We ran harmonic transition-state theory on optB88-vdW//rev-vdW-DF2 on adsorbed CH3CH(CH3)OH → adsorbed CH3C(CH3)OH + adsorbed H on Ir(111) bearing 2.5 Me-amd ligands per nm² (1.61 nm² cell, Me-amd: N,N'-dimethylacetamidinate) (remark: the same calculation in rev-vdW-DF2 missed its lab check on clean surfaces' barriers; may be too fast, as any rise to the separated fragments isn't counted) and found that its log10 of the forward rate constant in s⁻¹ (200 °C) is 1.7, its log10 of the forward rate constant in s⁻¹ (300 °C) is 3.5 and its log10 of the forward rate constant in s⁻¹ (400 °C) is 4.8.